Computed values

- Mo2NbW5 (Cmmm, No. 65), on the lattice of Ta2NbW5: r²SCAN elastic-constant Debye temperature TD 374.2 K